Formula, Symmetry, Functional, Result
NiFr2P2, "Cmcm, no. 63", r2SCAN+rVV10, electron effective mass 0.67 m_0
C2H8Br2N2Zn, "Ima2, no. 46", HSE06 hybrid DFT, calculated band gap 5.5 eV
RbTl2VSe4, I-42m, r2SCAN+rVV10, "m*_DOS (electrons) 6.0 m_0; N_c at 300 K 3.7e+20 cm⁻³; energy separation between the two lowest conduction bands 0.00 eV; hole effective mass m_p* 0.79 m_0; m*_DOS,h 1.7 m_0; effective density of states in the valence band at 300 K 5.5e+19 cm⁻³"
Ho2Na2B2TeO10, "P21/c, no. 14", r2SCAN meta-GGA, bulk elastic modulus 111 GPa
CrCaCsCl6, "P312, no. 149", r2SCAN+U+rVV10, electric field gradient (EFG) V_zz at cesium nuclei -6.84 ×10²¹ V/m²; Cs quadrupolar asymmetry parameter η_Q 0.00; Cs NQCC (absolute value) 0.567 MHz; highest Cs NQR frequency 0.122 MHz; electric field gradient (EFG) V_zz at calcium nuclei 1.42 ×10²¹ V/m²; Ca quadrupolar asymmetry parameter η_Q 0.00
AlCu4Zr, "P6/mmm, no. 191", r2SCAN meta-GGA, "color coordinate L* 74; CIELAB a* (+ red, − green) 11; CIELAB b* 1; chroma in the CIE L*a*b* colour space 11"
CsKNbSe2S, C2/m, r2SCAN+rVV10, electron effective mass 1.50 m_0
Sn6Mn6Pr, "Immm, no. 71", r2SCAN meta-GGA, density of states at the Fermi level 0.61 per eV per atom
Ta2NbMo, P4/mmm, r2SCAN meta-GGA, G 43.7 GPa; modulus of elasticity in tension 123 GPa; Poisson's ratio 0.40; ρ_calc 13.2 g/cm3; K 212 GPa; universal elastic anisotropy index 0.71
Hf3Si, "Pm-3m, no. 221", r2SCAN meta-GGA, imaginary part of the interband dielectric function at 0.5 eV 64; imaginary part of the interband dielectric function at 0.75 eV 53; imaginary part of the interband dielectric function at 1 eV 43; imaginary part of the interband dielectric function at 1.25 eV 35; imaginary part of the interband dielectric function at 1.5 eV 33; imaginary part of the interband dielectric function at 2 eV 27
Ga2Au2ScY, "P-3m1, no. 164", r2SCAN meta-GGA, elastic tensor component C11 229 GPa; elastic tensor component C12 95.6 GPa; elastic tensor component C13 49.3 GPa; elastic tensor component C33 143 GPa; elastic tensor component C44 45.5 GPa; elastic tensor component C14 5.2 GPa
Sn2AuAs, "R-3m, no. 166", r2SCAN meta-GGA, real part of the relative permittivity at 633 nm -26; imaginary part of the dielectric function at 633 nm 28
Ni2HfLa, "P4/mmm, no. 123", r2SCAN meta-GGA, electric field gradient (EFG) V_zz at lanthanum nuclei -24.9 ×10²¹ V/m²; La quadrupolar asymmetry parameter η_Q 0.00; La NQCC (absolute value) 124 MHz; highest La NQR frequency 26.5 MHz; electric field gradient (EFG) V_zz at hafnium nuclei 20.4 ×10²¹ V/m²; Hf quadrupolar asymmetry parameter η_Q 0.00
In3Sc7N2, "Cmmm, no. 65", r2SCAN meta-GGA, electric field gradient (EFG) V_zz at nitrogen nuclei -0.84 ×10²¹ V/m²; N quadrupolar asymmetry parameter η_Q 0.15; N NQCC (absolute value) 0.413 MHz; highest N NQR frequency 0.325 MHz
AuP2, Cmmm, r2SCAN meta-GGA, resistivity–mean free path product along the worst axis 21.6 ×10⁻¹⁶ Ω m²
HfNbMoAl, F-43m, r2SCAN meta-GGA, small-sphere absorption in water over the 400–700 nm range 10 μm²/μm³; small-sphere absorption in water over the 700–1350 nm range 4.0 μm²/μm³
La2MgAg3Zn4, P-4m2, r2SCAN meta-GGA, imaginary part of the interband dielectric function at 3 eV 7.9; imaginary part of the interband dielectric function at 5 eV 5.0
Sc4MgYSe8, "R3m, no. 160", r2SCAN+rVV10, unscreened free-carrier plasma energy ħω_p 1.85 eV; ħω of the lowest plasmon 17.29 eV; α_s (opaque sample) 79 %; luminous transmittance of a 10 nm thick film 85 %; spectral width of the hyperbolic regime 0.00 eV; mean interband ε″ (800–2500 nm) 1.3
AgTl2Br2Cl, "Cmc21, no. 36", r2SCAN+rVV10, m_e* along c 0.35 m_0; conduction-band effective mass along b 0.65 m_0; m_e*[100] 1.1 m_0
V2ZrB6, "P6/mmm, no. 191", r2SCAN meta-GGA, volume 9 A^3/atom
InFeCu2S4, "I-42m, no. 121", r2SCAN shifted to the HSE06 gap, "calculated absorption onset relative to the band gap 0.06 eV; direct optical absorption onset E_onset at 10 μm⁻¹ 1.84 eV; linear absorption coefficient (direct transitions, 589 nm) 15 per μm; theoretical maximum power conversion efficiency of a 0.5 μm thick solar cell from direct absorption 30.8 %"
Zn3Pd8La3, "C2/m, no. 12", r2SCAN meta-GGA, imaginary part of the interband dielectric function at 3 eV 15; imaginary part of the interband dielectric function at 5 eV 6.4
InTi3, "P21/m, no. 11", r2SCAN meta-GGA, formation energy -0.2 eV per atom
AlZr2N, "R-3m, no. 166", r2SCAN meta-GGA, electric field gradient (EFG) V_zz at zirconium nuclei 2.83 ×10²¹ V/m²; Zr quadrupolar asymmetry parameter η_Q 0.00; Zr NQCC (absolute value) 12.0 MHz; highest Zr NQR frequency 3.61 MHz; electric field gradient (EFG) V_zz at aluminum nuclei -5.48 ×10²¹ V/m²; Al quadrupolar asymmetry parameter η_Q 0.00
C9H13N5O5, P21, r2SCAN+rVV10, d_NN(H–O) 0.98 Å; d_NN(H–N) 1.01 Å; d_NN(C–H) 1.09 Å; d_NN(C–O) 1.22 Å; d_NN(O–N) 1.30 Å; d_NN(C–N) 1.32 Å
AgLa2LiO2S2, "P-4m2, no. 115", HSE06 hybrid DFT, calculated band gap 3.3 eV
CdHg2Se3, "Cc, no. 9", r2SCAN+rVV10, mercury 5d occupation number per atom 10; occupied Hg 5d band center relative to the Fermi level -6.54 eV; cadmium 4d occupation number per atom 10; occupied Cd 4d band center relative to the Fermi level -8.22 eV; selenium 4p occupation number per atom 5.0; occupied Se 4p band center relative to the Fermi level -2.41 eV
Nb6FeSn2, P-62m, r2SCAN meta-GGA, net spin moment 0.0 μB per atom
VGeSb, "P4/nmm, no. 129", r2SCAN meta-GGA, resistivity–mean free path product along the worst axis 78.5 ×10⁻¹⁶ Ω m²
C4H8CdF4MoN2O4, "P3221, no. 154", r2SCAN+rVV10, bulk elastic modulus 26 GPa
GeSe2O6, "P21/c, no. 14", r2SCAN meta-GGA, bulk elastic modulus 44 GPa
Np2CaCl8, "C2/m, no. 12", r2SCAN+rVV10, electron effective mass 38.00 m_0